DFT (LDA) predicts that a two-dimensional crystal of HfTe2 [P-3m1] (1 layer) (remark: doubtful: it includes the strain energy of another functional's geometry) has a ΔHf of -0.73 eV atom⁻¹.
DFT-PBE predicts that the (11-20) surface of CSi3 [P3m1] (3.4 Å film) has an EA of 4.44 eV.